Simulation summary

At the HSE06 hybrid DFT level, a Pd2AgCuIn(11-20) slab (R3m, rhombohedral) (7.2 Å film) (remark: doubtful: the k-mesh, or the interpolation on it, may be too coarse) shows a work function of 4.29 eV.
At the SG4 level, the (111) surface of Sc6In2O (Fm-3m) (20.5 Å film) shows a work function of 3.79 eV.
According to r2SCAN+rVV10, a Ba3MnN3(0001) slab (P63/m, hexagonal) (13.6 Å film) has a work function of 2.54 eV.
According to rMS-RPBEl, a (001) thin film of Zr3NbBi (about 11 Å thick (on the ordered crystal's own axes), with Sb for the outermost Bi) has a work function of 4.06 eV.
At the DFT (PBEsol) level, a ScZr5N6(010) slab (C2/m, monoclinic) (9.6 Å film) shows a work function of 2.70 eV.
At the HSE06 hybrid DFT level, a (10-10) thin film of Pt3GeBi5 (about 11 Å thick (on the ordered crystal's own axes)) (remark: doubtful: this k-mesh is coarse for a metal) shows a work function of 4.30 eV.
At the HSE12 level, the (11-20) surface of Zr2O (P-3m1) (8.2 Å film) shows a work function of 2.76 eV.
At the r2SCAN meta-GGA level, an Y3Rh2In(110) slab (P4/mmm, tetragonal) (4.8 Å film) shows a work function of 3.34 eV.
At the r2SCAN+rVV10 level, a Sb substitutional on S (site 1 of 2) in a sheet of ZrTiSnS6 (1 in 24) (remark: doubtful) shows a work function of 5.69 eV.
At the rMS-RPBEl level, the (11-20) surface of Y3C (R-3m) (7.1 Å film) shows a work function of 2.69 eV.
According to DFT-LDA, a Ru2IrO6(10-11) slab (P-3m1, trigonal) (11.2 Å film) has a work function of 6.10 eV.
At the r2SCAN meta-GGA level, a Hf5In(110) slab (P4/mmm, tetragonal) (6.6 Å film) shows a work function of 3.99 eV.
According to HSE06 hybrid DFT, a CaAuZn3(100) slab (I4mm, tetragonal) (8.1 Å film) has a work function of 3.53 eV.
At the DFT-LDA level, the (010) surface of Au2GeBi2 (P-1) (18.0 Å film) shows a work function of 4.18 eV.
According to DFT-LDA, a Mg2Ru2P(100) slab (P4/mbm, tetragonal) (6.0 Å film) has a work function of 3.94 eV.
According to HSE06 hybrid DFT, a CaZn3Ge2(100) slab (C2/m, monoclinic) (14.4 Å film) has a work function of 4.23 eV.
According to r2SCAN+SOC, the (100) surface of Y4SiGeS2 (I-4m2) (8.5 Å film) has a work function of 3.57 eV.
At the v2-sregTM level, an Y2Ni2Sn(010) slab (Immm, orthorhombic) (8.3 Å film) shows a work function of 3.97 eV.
At the HSE06 hybrid DFT level, a Zr4AuAs(101) slab (P4/mcc, tetragonal) (8.4 Å film) shows a work function of 3.65 eV.
According to r2SCAN meta-GGA, a (100) thin film of CrRh8 (about 8 Å thick ({110} on the underlying cubic axes), with Co for the outermost Rh) (remark: doubtful) has a work function of 4.44 eV.
At the r2SCAN meta-GGA level, a ZrTiPt2Si2(11-20) slab (R3m, rhombohedral) (4.2 Å film) shows a work function of 3.73 eV.
According to DFT (PBEsol), the (110) surface of MnFeCoPd (P4mm) (5.8 Å film) has a work function of 4.76 eV.
At the HSE06 hybrid DFT level, a ZrW2MoN2(110) slab (P4mm, tetragonal) (4.3 Å film) shows a work function of 3.92 eV.
At the DFT (PBEsol) level, the (001) surface of Ba3Ag2Zn4 (C2/m) (8.9 Å film) shows a work function of 2.83 eV.